DFT (PBEsol) predicts that the barium gadolinium sulfide BaGd<sub>2</sub>S<sub>3</sub> (space group C2/m) has an electronic density of states near the Fermi level (within about 0.4 eV) of 1.181 states/eV per atom and a largest atomic spin magnetic moment of 6.891 μB. r²SCAN+SOC predicts that Sc3Hf2ZrIr6 (space group Cmmm) has an E<sub>f</sub> of -1.03 eV atom⁻¹. BEEF-vdW gives UCs<sub>2</sub>O<sub>2</sub>I<sub>4</sub> (space group C2/m) (remark: doubtful) a hole effective mass (harmonic mean over directions) of 1.627 m₀. HSE06 hybrid DFT predicts that GeAl<sub>2</sub>S<sub>4</sub> (space group C2/m) has a theoretical direct band gap of 2.068 eV. DFT (PBEsol) gives tetragonal La2DyAg (space group I4/mmm) a mass density of 7.816 g/cm3, a nearest-neighbor distance averaged over all atoms of 3.240 Å, a unit cell dimension a of 5.217 Å, a c lattice constant of 17.12 Å and a ⟨d⟩ from the Dy site to its 4 NNs of 3.100 Å. PET-OMat-S (machine-learned potential) predicts that intermetallic MnFe<sub>2</sub>PtNi<sub>2</sub> (space group C2/m) has a volume of 12.4 Å³/atom. r2SCAN meta-GGA predicts that intermetallic Ti<sub>3</sub>Ga<sub>4</sub> (space group Immm) has a distance from gallium to the furthest atom in its first coordination sphere of 3.071 Å. HSE12s gives the platinum iridium germanide Pt<sub>3</sub>IrGe<sub>4</sub> (space group C2/m) an electronic density of states near the Fermi level (within about 0.2 eV) of 0.259 states/eV per atom.